Calculated properties

compound & system & method & remark & fragmentation energy at 0 K [eV] \\
\hline
gas-phase fragmentation of RuHF⁺ to H⁺ and neutral RuF & - & ωB97M-V//ωB97X-D3(BJ) & not checked against measurements; unsure, as CCSD(T) disagrees & 7.11 \\
gas-phase dissociation Si(NHtBu)2⁺ → Si(NHtBu)⁺ + NHtBu & - & ωB97M-V//ωB97X-D3(BJ) & not checked against measurements & 2.64 \\
the gas-phase dissociation RuF2Cl2⁻ → RuF2Cl⁻ + Cl & - & ωB97M-V//ωB97X-D3(BJ) & not checked against measurements & 3.52 \\
gas-phase dissociation GeH3(SMe)⁻ → GeH3 + SMe⁻ & - & ωB97M-V//ωB97X-D3(BJ) & not checked against measurements; the ion is at best metastable & 1.04 \\
removal of a neutral SiH$_{3}$O fragment from SiF$_{3}$(OSiH$_{3}$)⁺ in vacuum to leave SiF$_{3}$⁺ & - & ωB97M-V//ωB97X-D3(BJ) & not checked against measurements & 3.98 \\
breakup of the free negative ion SF$_{2}$Cl⁻ into SFCl⁻ and F fragments & - & ωB97M-V//ωB97X-D3(BJ) & not checked against measurements & 3.85 \\
gas-phase bond cleavage in VF$_{4}$⁻ yielding VF$_{3}$ + F⁻ & - & ωB97M-V//ωB97X-D3(BJ) & not checked against measurements & 4.40 \\
breakup of the free negative ion CClBr$_{2}$⁻ into CClBr⁻ and Br fragments & - & ωB97M-V//ωB97X-D3(BJ) & not checked against measurements & 2.66 \\
gas-phase dissociation GeH2(NMe3)⁻ (in loosely held pieces) → GeH(NMe3)⁻ (as loosely held pieces) + H & - & ωB97M-V//ωB97X-D3(BJ) & not checked against measurements & 2.88 \\
gas-phase dissociation BMe(OiPr)⁺ → BMe + OiPr⁺ (rearranged) & - & ωB97M-V//ωB97X-D3(BJ) & not checked against measurements & 4.90 \\
the gas-phase dissociation SiH2(OiPr)⁻ → SiH(OiPr) + H⁻ & - & ωB97M-V//ωB97X-D3(BJ) & not checked against measurements & 2.78 \\
breakup of the free negative ion HfH$_{2}$F$_{2}$⁻ into HfHF$_{2}$⁻ and H fragments & - & ωB97M-V//ωB97X-D3(BJ) & not checked against measurements & 2.92 \\
the gas-phase dissociation Sn(NEtMe)⁺ → Sn⁺ + NEtMe & - & ωB97M-V//ωB97X-D3(BJ) & not checked against measurements & 3.37 \\
gas-phase dissociation SiH3(tBu)⁺ → SiH2(tBu)⁺ + H & - & ωB97M-V//ωB97X-D3(BJ) & not checked against measurements & 1.74 \\
gas-phase dissociation Hthd⁺ → (CH3)3CC(O)CHC(OH)C(CH2)(CH3)2 + H⁺ & parent molecule: 2,2,6,6-tetramethyl-3,5-heptanedione (enol) & ωB97M-V//ωB97X-D3(BJ) & not checked against measurements & 9.48 \\
gas-phase fragmentation of SF$_{5}$⁺ to F⁺ and neutral SF$_{4}$ & - & ωB97M-V//ωB97X-D3(BJ) & not checked against measurements & 9.42 \\